the gas-phase silylation Zn(C2H5)2 + SiH2Cl2 → Zn(SiHCl2)(C2H5) + C2H6 was studied in ωB97M-V//ωB97X-D3(BJ), where its transmission coefficient κ (Eckart tunneling, highest TS, 100 °C) equals 5.5, its transmission coefficient κ (Eckart tunneling, highest TS, 200 °C) equals 2.5, its transmission coefficient κ (Eckart tunneling, highest TS, 300 °C) equals 1.8 and its transmission coefficient κ (Eckart tunneling, highest TS, 400 °C) equals 1.5.